| formula | symmetry | case | theory | result |
|---|---|---|---|---|
| Co₄GaMn₃ | No. 166 | (112̄0) slab, slab: large | learned potential, on a structure that it relaxed and DFT didn't | adsorption energy of C by a learned potential, on a structure that it relaxed and DFT didn't 1.307 eV |
| LaNi₂P₂ | No. 139 | (103) slab, slab: large | learned potential, on a structure that it relaxed and DFT didn't | adsorption energy of C by a learned potential, on a structure that it relaxed and DFT didn't 3.64 eV; adsorption energy of O by a learned potential, on a structure that it relaxed and DFT didn't -0.88 eV; adsorption energy of C less that of O by a learned potential, on a structure that it relaxed and DFT didn't 4.516 eV |
| C₂Fe₁₇Y₂ | No. 12 | (110) slab, slab: large | learned potential, on a structure that it relaxed and DFT didn't | adsorption energy of C by a learned potential, on a structure that it relaxed and DFT didn't 0.76 eV; adsorption energy of O by a learned potential, on a structure that it relaxed and DFT didn't -1.77 eV; adsorption energy of C less that of O by a learned potential, on a structure that it relaxed and DFT didn't 2.53 eV |
| Fe₅Ga₂Mn₅ | No. 12 | (001) slab | learned potential, on a structure that it relaxed and DFT didn't | adsorption energy of C by a learned potential, on a structure that it relaxed and DFT didn't 1.09 eV; adsorption energy of O by a learned potential, on a structure that it relaxed and DFT didn't -1.29 eV; adsorption energy of C less that of O by a learned potential, on a structure that it relaxed and DFT didn't 2.38 eV |